Task: estimate the DFT-r2SCAN result for MgZn3Sb3 (R-3).
Answer: imaginary dielectric function ε$_{2}$ (interband only) at 3 eV 21 and imaginary dielectric function ε$_{2}$ (interband only) at 5 eV 9.3

Task: estimate the DFT-r2SCAN result for SrCoGa6 (P4/mmm).
Answer: imaginary dielectric function ε$_{2}$ (interband only) at 0.5 eV 79, imaginary dielectric function ε$_{2}$ (interband only) at 0.75 eV 53, imaginary dielectric function ε$_{2}$ (interband only) at 1 eV 34, imaginary dielectric function ε$_{2}$ (interband only) at 1.25 eV 24, imaginary dielectric function ε$_{2}$ (interband only) at 1.5 eV 19 and imaginary dielectric function ε$_{2}$ (interband only) at 2 eV 19

Q: What does DFT-r2SCAN give for ScFe2B2C (I4/mmm)?
A: The imaginary dielectric function ε$_{2}$ (interband only) at 3 eV is 13 and the imaginary dielectric function ε$_{2}$ (interband only) at 5 eV is 7.5.

Task: estimate the DFT-r2SCAN result for PtCa$_{2}$SrBa (#123).
Answer: imaginary dielectric function ε$_{2}$ (interband only) at 3 eV 4.4 and imaginary dielectric function ε$_{2}$ (interband only) at 5 eV 2.7

Q: What does DFT-r2SCAN give for GaLa$_{3}$ (#11)?
A: The imaginary dielectric function ε$_{2}$ (interband only) at 3 eV is 11 and the imaginary dielectric function ε$_{2}$ (interband only) at 5 eV is 5.2.

Task: estimate the DFT-r2SCAN result for MoLaB$_{3}$ (#11).
Answer: imaginary dielectric function ε$_{2}$ (interband only) at 3 eV 16 and imaginary dielectric function ε$_{2}$ (interband only) at 5 eV 10

Task: estimate the DFT-r2SCAN result for PdCoSb$_{4}$ (#10).
Answer: imaginary dielectric function ε$_{2}$ (interband only) at 3 eV 21 and imaginary dielectric function ε$_{2}$ (interband only) at 5 eV 6.7

Task: estimate the DFT-r2SCAN result for IrNi$_{3}$ (#221).
Answer: imaginary dielectric function ε$_{2}$ (interband only) at 0.5 eV 84, imaginary dielectric function ε$_{2}$ (interband only) at 0.75 eV 49, imaginary dielectric function ε$_{2}$ (interband only) at 1 eV 47, imaginary dielectric function ε$_{2}$ (interband only) at 1.25 eV 44, imaginary dielectric function ε$_{2}$ (interband only) at 1.5 eV 33 and imaginary dielectric function ε$_{2}$ (interband only) at 2 eV 26

Task: estimate the DFT-r2SCAN result for NiIrSi2 (Pmc21).
Answer: imaginary dielectric function ε$_{2}$ (interband only) at 3 eV 15 and imaginary dielectric function ε$_{2}$ (interband only) at 5 eV 12

Q: What does r2SCAN+rVV10 give for Bi$_{2}$Au$_{4}$Ba$_{3}$ (#12)?
A: The imaginary dielectric function ε$_{2}$ (interband only) at 3 eV is 7.3 and the imaginary dielectric function ε$_{2}$ (interband only) at 5 eV is 6.7.

Task: estimate the DFT-r2SCAN result for AuNb$_{3}$Ta$_{4}$ (#47).
Answer: imaginary dielectric function ε$_{2}$ (interband only) at 0.5 eV 117, imaginary dielectric function ε$_{2}$ (interband only) at 0.75 eV 86, imaginary dielectric function ε$_{2}$ (interband only) at 1 eV 54, imaginary dielectric function ε$_{2}$ (interband only) at 1.25 eV 38, imaginary dielectric function ε$_{2}$ (interband only) at 1.5 eV 30 and imaginary dielectric function ε$_{2}$ (interband only) at 2 eV 20

Q: What does DFT-r2SCAN give for Pt$_{5}$La$_{7}$ (#12)?
A: The imaginary dielectric function ε$_{2}$ (interband only) at 0.5 eV is 83, the imaginary dielectric function ε$_{2}$ (interband only) at 0.75 eV is 51, the imaginary dielectric function ε$_{2}$ (interband only) at 1 eV is 38, the imaginary dielectric function ε$_{2}$ (interband only) at 1.25 eV is 29, the imaginary dielectric function ε$_{2}$ (interband only) at 1.5 eV is 21 and the imaginary dielectric function ε$_{2}$ (interband only) at 2 eV is 12.

Q: What does DFT-r2SCAN give for ZrP (Fm-3m)?
A: The imaginary dielectric function ε$_{2}$ (interband only) at 3 eV is 12 and the imaginary dielectric function ε$_{2}$ (interband only) at 5 eV is 9.4.

Task: estimate the DFT-r2SCAN result for InZr$_{4}$C$_{2}$S (#187).
Answer: imaginary dielectric function ε$_{2}$ (interband only) at 0.5 eV 41, imaginary dielectric function ε$_{2}$ (interband only) at 0.75 eV 36, imaginary dielectric function ε$_{2}$ (interband only) at 1 eV 36, imaginary dielectric function ε$_{2}$ (interband only) at 1.25 eV 26, imaginary dielectric function ε$_{2}$ (interband only) at 1.5 eV 18 and imaginary dielectric function ε$_{2}$ (interband only) at 2 eV 16

Q: What does DFT-r2SCAN give for Ba2AgTeO6 (Fm-3m)?
A: The imaginary dielectric function ε$_{2}$ (interband only) at 3 eV is 0.35 and the imaginary dielectric function ε$_{2}$ (interband only) at 5 eV is 2.1.

Task: estimate the DFT-r2SCAN result for Ag$_{3}$NiLa$_{4}$ (#123).
Answer: imaginary dielectric function ε$_{2}$ (interband only) at 0.5 eV 62, imaginary dielectric function ε$_{2}$ (interband only) at 0.75 eV 25, imaginary dielectric function ε$_{2}$ (interband only) at 1 eV 18, imaginary dielectric function ε$_{2}$ (interband only) at 1.25 eV 16, imaginary dielectric function ε$_{2}$ (interband only) at 1.5 eV 14 and imaginary dielectric function ε$_{2}$ (interband only) at 2 eV 14